Computed values

We ran r²SCAN on cubic Gd3PSe3 (Pm-3m, #221) and found that its average volume per atom is 27.3 Å³/atom.

We ran derived from AMSET without the carriers' screening of phonons (r2SCAN's bands fitted to HSE06's, with spin-orbit coupling), and from the phonons' Boltzmann equation (r2SCAN) on trigonal In4Ga3N7 (P31, #144) (temperature: 600, bands: hse06, carriers: holes, doping: 19) and found that its dimensionless figure of merit at 600 K, optimized over hole concentration, with the phonon thermal conductivity scaled from 300 K is 0.060.

We ran r²SCAN on monoclinic Mo3Si4As4Se2S6 (Cm, #8) and found that its net magnetic moment μ is 0.00 μ_B/atom.

When Bi5Sn2O12 (C2/m) is calculated with r²SCAN, the ρ_calc is 8.58 g/cm³, the energy above the convex hull of competing phases is 74 meV atom⁻¹, the atomization energy per atom is 4.12 eV/atom and the electronic DOS g(E_F) is 0.10 per eV per atom.

We ran r²SCAN on a (105)-oriented tetragonal Re2IrAl2 surface (I4/mmm, #139) and found that its workfunction is 5.08 eV.

When rocksalt dysprosium monosulfide is calculated with r²SCAN, the shear modulus μ is 49 GPa and the Young's modulus is 128 GPa.

When tetragonal Ta9IrSb2 (P42/mmc, #131) is calculated with r2SCAN+rVV10, the average volume per atom is 17.8 Å³/atom.

We ran r2SCAN+rVV10 on trigonal PtSn3Se4S4 (P-3m1, #164) (temperature: 300) and found that its vdW-corrected r2SCAN phonon thermal conductivity κ_ph in the direction of best heat conduction at 300 K is 18.5 W m⁻¹ K⁻¹, its lattice contribution to the thermal conductivity at 300 K (directional average, single isotope per element, r2SCAN + BTE) is 13.04 W m⁻¹ K⁻¹, its proportion of heat-carrying phonon scattering due to four-phonon interactions in an r2SCAN BTE calculation at 300 K is 4.3 %, its mean free path above which phonons carry half of the heat at 300 K (Boltzmann transport, r²SCAN) is 72.2 nm, its lattice thermal conductivity along the a axis at 300 K from the Boltzmann transport equation with r2SCAN is 18.54 W m⁻¹ K⁻¹ and its κ_lat,b (300 K, BTE, r2SCAN) is 18.54 W m⁻¹ K⁻¹.

We ran r²SCAN on In3Te2S (Imm2) and found that its shear modulus μ is 13 GPa and its Young's modulus is 36 GPa.

We ran r²SCAN on a (110)-oriented orthorhombic Dy3GaO6 surface (Cmc21, #36) (remark: 4f levels left out) and found that its ionization potential is 5.62 eV.

We ran BSE on r2SCAN on cubic trifluorosulfonium tetrafluoroborate (P213, #198) (element: S) and found that its Bethe-Salpeter exciton binding energy E_b of the first S 1s absorption peak is 8.3 eV and its X-ray linear dichroism (XLD) at the sulfur K edge is 0.00 Mb.

We ran r²SCAN on a (10-10)-oriented hexagonal Ba3Ir2O9 surface (P63/mmc, #194) and found that its surface energy σ is 0.41 J/m2.

We ran r²SCAN on tetragonal ScB2C2 (P4/mbm, #127) and found that its net magnetic moment μ is 0.00 μ_B/atom.

When cubic LiCa4Al6Ge6 (Im-3m, #229) is calculated with r²SCAN, the net magnetic moment μ is 0.00 μ_B/atom.

We ran r2SCAN+rVV10 on cubic TaRuOsIn (F-43m, #216) and found that its shear modulus μ is 134 GPa and its Young's modulus is 345 GPa.

When a (100)-oriented tetragonal LiAg11Au4 surface (I4/mmm, #139) is calculated with r²SCAN, the surface energy σ is 1.01 J/m2.

We ran r²SCAN on cubic Sr4Al7Ge16 (P-43n, #218) and found that its average volume per atom is 23.2 Å³/atom.

When hexagonal TiMo3N4 (P-6m2, #187) is calculated with r²SCAN, the net magnetic moment μ is 0.00 μ_B/atom.

We ran r2SCAN+rVV10 on hexagonal Pb3Sn (P63/m, #176) and found that its shear modulus μ is 9 GPa and its Young's modulus is 26 GPa.

We ran GGA-PBEsol on the (212) surface of HfZn2Al (P4/mmm) and found that its workfunction is 4.06 eV.

When monoclinic ordered CsBr0.5Cl2.5 (P21/m, #11) is calculated with r2SCAN+rVV10, the shear modulus μ is 4 GPa and the Young's modulus is 11 GPa.

When rhombohedral ScAl(BO3)2 (R-3, #148) (temperature: 300, grain: 20) is calculated with Boltzmann equation in the hybrid HSE06, the average κ_L at 300 K (HSE06, BTE) is 20.88 W m⁻¹ K⁻¹, the HSE06-BTE phonon thermal conductivity at 300 K, minimised over all directions is 18.97 W m⁻¹ K⁻¹, the ratio of κ_L along the most conductive direction to that along the least conductive at 300 K (Boltzmann transport, HSE06) is 1.15, the phonon ⟨Γ/ω⟩ at 300 K (HSE06, BTE) is 0.84 %, the ratio of coherences' conductivity κ_C to total lattice thermal conductivity at 300 K (Boltzmann equation, HSE06) is 1.76 % and the isotropically averaged κ_ph for 20 nm grains at 300 K at the HSE06 level is 8 W m⁻¹ K⁻¹.

When a (100)-oriented monoclinic Ge5P6 surface (C2/m, #12) is calculated with r²SCAN, the surface energy σ is 0.03 J/m2.

We ran r²SCAN on TlCuHfSe3 (Cmcm) and found that its net magnetic moment μ is 0.00 μ_B/atom.

We ran r²SCAN on a (001)-oriented tetragonal La2NdGa3Al2O12 surface (I41/acd, #142) (remark: may be polar) and found that its surface energy σ is 1.88 J/m2.

When tetragonal BeCP2 (I-42d, #122) is calculated with r2SCAN+rVV10, the shear modulus μ is 124 GPa and the Young's modulus is 288 GPa.

We ran r2SCAN+rVV10 on rhombohedral ZnPt2Te2 (R-3m, #166) and found that its average volume per atom is 20.4 Å³/atom.

We ran perturbation theory (r2SCAN) on orthorhombic CuAs2 (Pca21, #29) (temperature: 600, bands: hse06, carriers: electrons, doping: 19) and found that its high-frequency dielectric constant used as input to AMSET is 18.7.

We ran HSE on Ca2(O2)F2 (P63/mmc) and found that its computed lowest direct bandgap is 5.93 eV.

We ran HSE on orthorhombic ZrSn2O6 (Cmmm, #65) and found that its computed lowest direct bandgap is 3.32 eV.

We ran r²SCAN on monoclinic Ba12Hf6Zr5TiO36 (C2/m, #12) and found that its energy above the convex hull of competing phases is 3 meV atom⁻¹.

When hexagonal BaAu2 (P6/mmm, #191) (spin-orbit: if heavy) is calculated with the Boltzmann equation for a metal (on r2SCAN's electron-phonon coupling, with PBEsol's spin-orbit correction), the ρ_ph(300 K) from r2SCAN with any SOC correction is 20.08 μΩ-cm, the ρ_ph(300 K) along the best-conducting direction (r2SCAN, SOC-corrected where applicable) is 16.71 μΩ-cm, the ρ_max/ρ_min over directions (r2SCAN, SOC-corrected where applicable) is 2.01, the electron MFP at 300 K (r²SCAN, incl. SOC correction if any) is 12.4 nm, the Drude relaxation time at 300 K (r2SCAN, with any spin-orbit correction) is 14.4 fs and the ρ(300 K) for 8 nm × 8 nm wire (r2SCAN, SOC-corrected where applicable) is 34.1 μΩ-cm.